First-principles data

With r²SCAN, we obtain for ZrSc3Si8 (Pmm2, No. 25) a real part of the relative permittivity at 633 nm of 1.6 and an imaginary dielectric function ε2(633 nm) of 23.
With r²SCAN, we obtain for LaCo2Ga5 (Immm) a magnetic moment per atom of 0.00 μ_B/atom.
With r2SCAN+U, we obtain for MoHf2O6 (P-1, No. 2) an average net Bader charge per Hf atom of 2.72 e, an average net Bader charge per Mo atom of 2.39 e and an average net Bader charge per O atom of -1.30 e.
Calculations on YHfSb (P4/nmm) with r2SCAN+rVV10 yield a DOS at EF with SOC of 0.78 per eV per atom.